tetragonal GaHfMn (space group I4mm, No. 107)
functional: PET-OMat-S (machine-learned potential)
polycrystalline shear modulus in the Voigt-Reuss-Hill approximation: 63.29 GPa
Young's modulus E in the Hill approximation: 168.2 GPa
elastic stiffness constant C11: 236.6 GPa
elastic stiffness constant C12: 121.3 GPa
elastic stiffness constant C13: 134.7 GPa
elastic stiffness constant C33: 220.7 GPa

tetragonal Ag2BeSnTe4 (space group I-4, No. 82)
functional: HSE06
volume: 30 Å^3/atom

SnPb4Se2Te3 (space group R3m)
functional: TASK
remark: doubtful
electron effective mass m*: 0.21 m0

cubic Fe2Gd (space group Fd-3m, No. 227)
functional: HSE06
remark: not the ground state
near-Fermi-level density of states (DOS, window half-width ≈ 0.2 eV): 0.644 states/eV per atom
spin polarization near E_F: -52.90 %
largest atomic spin magnetic moment: 6.530 μ_B

tetragonal CoIn2Sc3 (space group P4/mmm, No. 123), -2.4% biaxial strain in the (110) plane
functional: LDA
largest atomic spin magnetic moment: 0.000 μ_B

tetragonal ordered InAs0.8Sb0.2 (space group I-4m2, No. 119), +2.4% uniaxial strain along [001]
functional: GFN1-xTB (tight binding)
volume: 30 Å^3/atom

hexagonal GeLaNi (space group P-6m2, No. 187)
functional: r2SCAN
basal-plane ρλ: 10.65 10⁻¹⁶ Ω m²
ρλ product along [001]: 34.41 10⁻¹⁶ Ω m²

Cu2In (space group Cmcm)
functional: PBEsol+D3
remark: doubtful: it includes the strain energy of another functional's geometry
E_f: 0.0 eV atom⁻¹
experiment: Cu2In (η, P63/mmc): formation enthalpy = -24 kJ/mol

Hg2Pb5S4Se3 (space group R3m)
functional: PBEsol
remark: doubtful
electron effective mass m*: 0.15 m0

rhombohedral HSbSi (space group R3m, No. 160)
functional: PBEsol+D3(BJ)
remark: doubtful: it includes the strain energy of another functional's geometry
E_f: 0.2 eV atom⁻¹

rhombohedral ordered Ga0.2Al0.8P0.2Sb0.8 (space group R3m, No. 160)
functional: HISS
calculated E_g: 1.2 eV

orthorhombic InSTe (space group Cmcm, No. 63)
functional: HSE06
remark: without LO-TO splitting
highest-frequency Γ mode without LO–TO splitting: 251 cm⁻¹